{"compound": "Li₂CaUTe₄", "space_group": "P2/m", "method": "HSE06 hybrid DFT", "calculated least direct gap [eV]": 1.82}
{"compound": "Ge₃As₂P", "space_group": "C2/m", "method": "HSE06 hybrid DFT", "calculated least direct gap [eV]": 1.09, "calculated band gap with spin-orbit coupling [eV]": 1.09}
{"compound": "Ba₃Lu₂O₆", "space_group": "I4/mmm", "method": "r2SCAN meta-GGA", "electrons per atom (filled shells, O 2p)": 5.2, "band centre from the valence band top (filled shells, O 2p) [eV]": -1.56}
{"compound": "SrIr2GeSi", "space_group": "I4mm", "method": "r2SCAN meta-GGA", "formation energy [eV/atom]": -0.85}
{"compound": "Sr₂CdZn₄Sn₃", "space_group": "P4̄m2", "method": "r2SCAN meta-GGA", "interband ε2 (0.5 eV)": 19, "interband ε2 (0.75 eV)": 13, "interband ε2 (1 eV)": 20, "interband ε2 (1.25 eV)": 19, "interband ε2 (1.5 eV)": 19, "interband ε2 (2 eV)": 27}
{"compound": "Y2Cu4AlSi3", "space_group": "P-4m2", "method": "r2SCAN meta-GGA", "mean interband ε2 from 800 to 2500 nm": 24}
{"compound": "Ca₃MgIn₃", "space_group": "C2/m", "method": "r2SCAN meta-GGA", "nearest neighbours (Mg–In) [Å]": 2.83, "nearest neighbours (In–In) [Å]": 2.88, "nearest neighbours (Ca–In) [Å]": 3.31}
{"compound": "SnNbF₆", "space_group": "C2/m", "method": "r2SCAN meta-GGA", "electron mass (along b) [m_e]": 3.2, "electron mass (along c) [m_e]": 5.1, "electron mass (normal to the bc plane) [m_e]": 7.1}